Computed values

We ran r²SCAN on the Sn-S pair (SnGe–SGe) in α-Ge (ground-state configuration in each charge state) and found that its lowest eigenvalue of the elastic dipole tensor in charge state 0 (positive for lattice expansion) is 0.8 eV, its second-largest principal component of the elastic dipole tensor for charge state 0 (positive if the defect expands the lattice) is 3.2 eV and its elastic dipole tensor, max. principal value (q = 0, > 0 for expansion) is 14.0 eV.

When the gas-phase ligand exchange Rh(acac)(cod) + AlH(CH3)2 → RhH(cod) + Al(acac)(CH3)2 (acac: acetylacetonate, cod: 1,5-cyclooctadiene) is calculated with ωB97M-V//ωB97X-D3(BJ) (remark: not checked against measurements), the enthalpy change of the reaction at 298 K is -78.7 kJ/mol, the Gibbs free energy change for the reaction at 100 °C and 1 bar is -82.7 kJ/mol, the Gibbs free energy change for the reaction at 200 °C and 1 bar is -84.5 kJ/mol, the Gibbs free energy change for the reaction at 300 °C and 1 bar is -86.4 kJ/mol and the Gibbs free energy change for the reaction at 400 °C and 1 bar is -88.4 kJ/mol.

We ran r²SCAN on trigonal Si$_{3}$N$_{4}$ (No. 159) (α-Si$_{3}$N$_{4}$-type, shear system (0001)[11$\bar{2}$0], remaining stresses relaxed to zero) (remark: the indices depend on the axes' setting, which may be turned 180° about c from the usual one) and found that its strain perpendicular to the slip plane at a shear strain of 1.4% is 0.0 %, its strain perpendicular to the slip plane at a shear strain of 3.5% is 0.0 %, its strain perpendicular to the slip plane at a shear strain of 7% is -0.1 %, its strain perpendicular to the slip plane at a shear strain of 10.5% is -0.3 %, its strain perpendicular to the slip plane at a shear strain of 14% is -0.5 % and its strain perpendicular to the slip plane at a shear strain of 17.5% is -0.7 %.

When a Zn atom (bonded to 4 O; 3.37 Å from the defect) at an O vacancy holding one H (charge -1; as H on metal; the missing O was bonded to 3 In and 1 Zn; nearest metals Zn at 1.8 Å, In at 1.9 Å, Zn at 2.0 Å, In at 2.8 Å and In at 3.7 Å) in amorphous indium-zinc oxide (1:3 In:Zn) is calculated with LAK on r²SCAN geometries (remark: such values missed their lab check; a learned potential made the glass; it may ionize in a larger cell; metals trap two of the electrons, and in HSE06 such forms are almost never as stable as charge +1; includes a lasting rearrangement of the glass), the ⁶⁷Zn C_Q is -33.1 MHz.

We ran rev-vdW-DF2 on adsorbed AlH$_{2}$(acac) on NiAl(100) with Al termination (acac: acetylacetonate) (remark: a bond is so stretched that an adsorbate may be little more than its pieces) and found that its adsorption zero-point energy difference, adsorbed minus free state is -0.03 eV, its q$_{ads}$ (Bader) is -2.16 e, its ΔΦ$_{ads}$ at an area of 1.0 nm² per adsorbate is -0.22 eV and its wavenumber of the stiffest harmonic adsorbate mode is 3060 1/cm.

When Zr on Al's site next to Zr on Al's site in α-Al2O3 (R-3c) (in its lowest form at each charge) is calculated with HSE (remark: the spin is unsure; not checked against measurements), the (+1/0) donor level above the valence band is 5.58 eV, the pressure dependence of the (+1/0) level above E$_{V}$, d(E$_{T}$ − E$_{V}$)/dP is 6 meV/GPa and the d[E$_{C}$ − ε(+1/0)]/dP is 45 meV/GPa.

When a C atom (in C2H5Al; bonded to 3 H and Al) of reacted AlMe3 (split into C2H5Al (on Ta), H (on Ta) and CH3 (on Ta)) on bare Ta(110) (coverage 0.81 per nm²) is calculated with r²SCAN ΔSCF on r²SCAN+rVV10 geometries (remark: its lab check passed, but had no case like this; other products may be lower; a charge-transfer final state, so the main line may lie higher), the C 1s core-level binding energy (CLBE, Fermi-level reference, aligned to one measured peak) is 283.50 eV.

When the reaction O-H* + TiCl4 → O-TiCl3* + HCl (first ligand exchange) on hydroxylated rutile SnO$_{2}$(110) with terminal OH at 4.7 nm⁻² and bridging OH at 4.7 nm⁻² (lateral cell area of 1.29 nm²) is calculated with transition-state theory on r²SCAN+rVV10 (remark: this method missed its lab check on barriers; sensitive to the slab's thickness; the saddle may be that of another motion), the log10 k$_{int}$ (k$_{int}$ in s⁻¹, from an intermediate) at 100 °C is 2.8, the log10 k$_{int}$ (k$_{int}$ in s⁻¹, from an intermediate) at 200 °C is 5.3, the log10 k$_{int}$ (k$_{int}$ in s⁻¹, from an intermediate) at 300 °C is 6.9 and the log10 k$_{int}$ (k$_{int}$ in s⁻¹, from an intermediate) at 400 °C is 8.1.

When Al on Si's site next to Au on Si's site in diamond cubic Si (Fd-3m) (in its lowest form at each charge) is calculated with DD-r²SCAN, the lowest diagonal component of the elastic dipole tensor in its principal axes, for charge state +1 and a Fermi level at the valence band edge (positive if it swells the crystal) is -0.1 eV, the median eigenvalue of P$_{ij}$ for q = +1 and E$_{F}$ = E$_{v}$ (positive = lattice expansion) is 3.0 eV and the maximum eigenvalue of the elastic dipole tensor P$_{ij}$ for q = +1 and E$_{F}$ = E$_{VBM}$ (positive = expansive) is 10.8 eV.

When Ga on Zn's site next to Li on Zn's site in InGaZnO4 (P2/m) (Ga and Zn ordered in rows, charge +1, spin 1/2, about C1 symmetry, nucleus: In with 6 O at 2.15 to 2.26 Å, 3.11 Å from the atom with the most spin) is calculated with PBEsol on HSE06 geometries, the indium-115 quadrupole coupling constant eQV_zz/h is 200 MHz and the local spin population from Voronoi analysis is -0.002 electrons.

We ran r²SCAN+rVV10 on the reaction GaCl2* + H* → GaCl* + HCl(g) (elimination from an adsorbed fragment; the group's Cl leaves with the other site's H) at two bonded surface atoms (Al-H and N-GaCl2) on otherwise clean AlN(10$\bar{1}$0) (lateral cell size 1.23 nm²) (remark: not checked against measurements; the surface rearranged as it relaxed) and found that its reaction energy to the separated products is 1.22 eV.

We ran r²SCAN on HSE06 geometries on the O-Li pair (ON–LiGa) in wurtzite GaN (charge +1, spin 1, about C1 symmetry, nucleus: Ga with 4 N at 1.93 to 1.95 Å, 1.95 Å from the atom with the most spin, the 3rd highest in isotropic coupling's size of 3 such) (remark: the isotropic part lacks core polarization; in a test radical the isotropic part was over 25% off the all-electron value) and found that its A$_{iso}$(⁶⁹Ga) is -50.4 MHz and its axial hyperfine coupling constant b of ⁶⁹Ga (with A∥ = a + 2b) is 1.01 MHz.

We ran PBEsol ΔSCF on r²SCAN+rVV10 geometries on an O atom (bonded to C, and to In of the surface; accepting an H bond from O) of intact adsorbed acetylacetone (enol) on pristine bixbyite-type In$_{2}$O$_{3}$(111) (coverage = 0.56/nm2) (remark: at best metastable, as a reacted form is lower) and found that its O 1s core ionization energy (relative to the vacuum level of the surface with no adsorbate, calibrated using one experimental peak) is 536.32 eV and its XPS chemical shift of O 1s from the substrate component is 1.21 eV.

When clean bixbyite Y$_{2}$O$_{3}$(111) with 3.1 O/nm² exchanged for S (A = 1.94 nm² per surface cell) is calculated with r²SCAN+rVV10, the average Bader charge on added S atoms coordinated to 3 Y is -1.35 e and the mean S-Y bond distance for added S coordinated to 3 Y is 2.649 Å.

When a Ga atom (bonded to 5 O; 3.53 Å from the defect) at interstitial H (charge +1; as a hydroxyl; nearest metals Ga at 2.5 Å, In at 2.6 Å, Ga at 2.7 Å, Ga at 2.8 Å and In at 3.2 Å) in amorphous indium-gallium oxide (1:2 In:Ga) is calculated with LAK on r²SCAN geometries (remark: such values missed their lab check; a learned potential made the glass), the C_Q(⁷¹Ga) is 18.9 MHz.

We ran optB88-vdW//rev-vdW-DF2 on the reaction PtO(Cp)* → PtO* + (Cp)* on Pt(111) (remark: this method puts whole depositions too far uphill; an adsorbate's ring lies on the surface, and has nearly left its metal) and found that its energy of reaction with all species adsorbed separately is -0.30 eV.